Computed values

compound, space group, method, result
MnCa₂H₆, No. 225, r2SCAN meta-GGA, average atomic basin volume of calcium from Bader analysis 12.9 Å^3; average atomic basin volume of manganese from Bader analysis 11.3 Å^3; average atomic basin volume of hydrogen from Bader analysis 8.6 Å^3
V₃BrCl₇, No. 8, r2SCAN+U+rVV10, calculated energy gap 0.17 eV
Cu₂TlCs₂Cl₆, No. 12, HSE06 hybrid DFT, size of the largest magnetic moment inside any copper atomic sphere 0.34 μB
La2N2S, C2/c, GW (G₀W₀@r2SCAN), VBM quasiparticle weight Z 0.74; QP renormalization factor Z_CBM 0.78
Rb2KHgF5, Immm, r2SCAN meta-GGA, energy offset between the first and second valence bands 0.32 eV
EuKP₄O₁₂, No. 14, r2SCAN shifted to the HSE06 gap, direct optical absorption onset E_onset at 1 μm⁻¹ 3.73 eV; calculated absorption onset energy minus bandgap 0.00 eV; direct optical absorption onset E_onset at 10 μm⁻¹ 9.82 eV; direct contribution to the absorption coefficient at 589 nm 0.00 per μm; theoretical maximum power conversion efficiency of a 0.5 μm thick solar cell from direct absorption 0.4 %
PmCeO₂I₂, No. 99, r2SCAN+rVV10 shifted to the HSE06 gap, direct optical absorption onset E_onset at 1 μm⁻¹ 3.77 eV; direct optical absorption onset E_onset at 10 μm⁻¹ 6.88 eV; direct contribution to the absorption coefficient at 589 nm 0.00 per μm
Ru₆YAs₄, No. 187, r2SCAN meta-GGA, minimum Ru–As interatomic distance 2.41 Å; minimum Y–As interatomic distance 3.02 Å
AuAgLa₂, No. 11, r2SCAN meta-GGA, gold 5d occupation number per atom 9.5; DOS-weighted average of E − EF over occupied Au 5d states -5.07 eV
MnSe₃O₉, No. 9, r2SCAN+U, average atomic basin volume of manganese from Bader analysis 10.4 Å^3; average atomic basin volume of selenium from Bader analysis 11.5 Å^3; average atomic basin volume of oxygen from Bader analysis 17.2 Å^3
AuFeY₂C, No. 123, r2SCAN meta-GGA, N(EF) 0.36 per eV per atom
AcCeK₂Se₄, No. 10, r2SCAN+rVV10, electron effective mass 22.00 mₑ